Simulation summary

## Ag2BaS4Sn (I222, #23)
strained cells' levels (r2SCAN, without spin-orbit coupling) results
deformation potential Ξ of the conduction band: 2.0 eV

## Li3As (P63/mmc)
strained cells' levels (r2SCAN, without spin-orbit coupling) results
deformation potential Ξ of the conduction band: 2.9 eV

## AgScSe2 (P3m1, #156), temperature: 300, bands: hse06, carriers: electrons, doping: 19
strained cells' levels (r2SCAN, without spin-orbit coupling) results
deformation potential Ξ of the conduction band: 1.4 eV

## Cd4Te3Se (Pmm2)
strained cells' levels (r2SCAN, without spin-orbit coupling) results
deformation potential Ξ of the conduction band: 4.6 eV

## Y3InSe6 (R3)
strained cells' levels (r2SCAN, without spin-orbit coupling) results
deformation potential Ξ of the conduction band: 0.8 eV

## CuGaMg2Se4 (I-42m, #121)
strained cells' levels (r2SCAN, without spin-orbit coupling) results
deformation potential Ξ of the conduction band: 4.0 eV

## Se5Sn (C2/m, #12)
strained cells' levels (r2SCAN, without spin-orbit coupling) results
deformation potential Ξ of the conduction band: 2.1 eV

## tetragonal lithium metaborate
strained cells' levels (r2SCAN, without spin-orbit coupling) results
deformation potential Ξ of the conduction band: 3.3 eV

## Ag2CdSiTe4 (I-4, #82)
strained cells' levels (r2SCAN, without spin-orbit coupling) results
deformation potential Ξ of the conduction band: 5.5 eV

## chalcopyrite AgGaSe2 (I-42d)
strained cells' levels (r2SCAN, without spin-orbit coupling) results
deformation potential Ξ of the conduction band: 5.7 eV

## BeP4Si2Zn (I-4, #82)
strained cells' levels (r2SCAN, without spin-orbit coupling) results
deformation potential Ξ of the conduction band: 2.3 eV

## Mg3O4Zn (Pm-3m, #221)
strained cells' levels (r2SCAN, without spin-orbit coupling) results
deformation potential Ξ of the conduction band: 7.3 eV

## Ga2GeN4Zn (I-42m, #121)
strained cells' levels (r2SCAN, without spin-orbit coupling) results
deformation potential Ξ of the conduction band: 6.6 eV

## chalcopyrite copper aluminum ditelluride
strained cells' levels (r2SCAN, without spin-orbit coupling) results
deformation potential Ξ of the conduction band: 3.4 eV

## AgZn2InTe4 (I-4), temperature: 900, bands: hse06, carriers: electrons, doping: 19
strained cells' levels (r2SCAN, without spin-orbit coupling) results
deformation potential Ξ of the conduction band: 5.4 eV

## CuKTe (P63/mmc, #194)
strained cells' levels (r2SCAN, without spin-orbit coupling) results
deformation potential Ξ of the conduction band: 4.5 eV

## Ba3O9W2 (R-3c, #167), temperature: 900, bands: hse06, carriers: electrons, doping: 19
strained cells' levels (r2SCAN, without spin-orbit coupling) results
deformation potential Ξ of the conduction band: 1.3 eV

## chalcopyrite AgInS2 (I-42d)
strained cells' levels (r2SCAN, without spin-orbit coupling) results
deformation potential Ξ of the conduction band: 4.2 eV

## Cd3ZnSe4 (P-43m)
strained cells' levels (r2SCAN, without spin-orbit coupling) results
deformation potential Ξ of the conduction band: 4.6 eV

## cubic hafnium(IV) nitride
strained cells' levels (r2SCAN, without spin-orbit coupling) results
deformation potential Ξ of the conduction band: 1.2 eV

## HgMg3Te4 (P-43m, #215)
strained cells' levels (r2SCAN, without spin-orbit coupling) results
deformation potential Ξ of the conduction band: 1.7 eV

## SiTeS (P-1), temperature: 600, bands: hse06, carriers: electrons, doping: 19
strained cells' levels (r2SCAN, without spin-orbit coupling) results
deformation potential Ξ of the conduction band: 0.4 eV

## Bi2O6Sr (P-31m, #162)
strained cells' levels (r2SCAN, without spin-orbit coupling) results
deformation potential Ξ of the conduction band: 4.3 eV

## BaIn4Se7 (Pmn21, #31)
strained cells' levels (r2SCAN, without spin-orbit coupling) results
deformation potential Ξ of the conduction band: 1.5 eV